Simulation summary

| formula | space group | system | theory | remark | result |
|---|---|---|---|---|---|
| 3C-SiC | F-43m | Sc on C's site, charge +1, Sc relaxed off the site, like an interstitial beside a vacancy, no free-carrier scattering | PBEsol (partly with r²SCAN force constants) + T-matrix and Boltzmann transport | the same calculation in r2SCAN missed its lab check on dopants that give free carriers; the defect's scattering is probably a little low; may not be converged in the phonon mesh; rough, as it's largely extrapolated to long waves; from a small supercell, whose images affect the defect strongly | lattice thermal conductivity at 300 K (1e21 defects/cm³) 69.0 W/(m K) |
| zinc-blende BP | F-43m | As on B's site, charge +1, 1 unpaired electron, no free-carrier scattering | PBEsol (partly with r²SCAN force constants) + T-matrix and Boltzmann transport | the same calculation in r2SCAN missed its lab check on dopants that give free carriers; leaves out scattering by the defect's spin or reorientation; from a small supercell, whose images affect the defect strongly | lattice thermal conductivity at 300 K (1e17 defects/cm³) 488 W/(m K); lattice thermal conductivity at 300 K (1e18 defects/cm³) 450 W/(m K); lattice thermal conductivity at 300 K (1e19 defects/cm³) 332 W/(m K); lattice thermal conductivity at 300 K (1e20 defects/cm³) 153 W/(m K); lattice thermal conductivity at 300 K (1e21 defects/cm³) 48.9 W/(m K) |
| wurtzite GaN | P63mc | Gd on Ga's site, neutral, averaged over directions | r²SCAN + T-matrix and Boltzmann transport | this method missed its lab check | lattice thermal conductivity at 300 K (1e17 defects/cm³) 239 W/(m K); lattice thermal conductivity at 300 K (1e18 defects/cm³) 230 W/(m K); lattice thermal conductivity at 300 K (1e19 defects/cm³) 187 W/(m K); lattice thermal conductivity at 300 K (1e20 defects/cm³) 96.7 W/(m K); lattice thermal conductivity at 300 K (1e21 defects/cm³) 30.6 W/(m K) |
| GaSb (gallium antimonide) | - | H_Sb defect, 1E20 defects/cm3 of charge -2, H shifted off its lattice site (interstitial-like, adjacent vacancy), phonon scattering by carriers not included | PBEsol (partly with r²SCAN force constants) + T-matrix and Boltzmann transport | the same calculation in r2SCAN missed its lab check on dopants that give free carriers; from a small supercell, whose images affect the defect strongly; the host's gap nearly or wholly closes in this functional; rough, as an atom is too loosely held to be harmonic | lattice thermal conductivity at 300 K (with only the defect's mass change) 21.8 W/(m K) |